compound & system & theory & mean distance from O to 2 Si neighbours (for the defect's O, 64-site cell, one k-point) [Å] & mean distance from N to 3 Si neighbours (for the defect's N, 64-site cell, one k-point) [Å] \\
\hline
silicon-I & interstitial O adjacent to a substitutional N dopant, q = 0, point group C1 & PBEsol at r2SCAN's lattice & 1.642 & 1.827 \\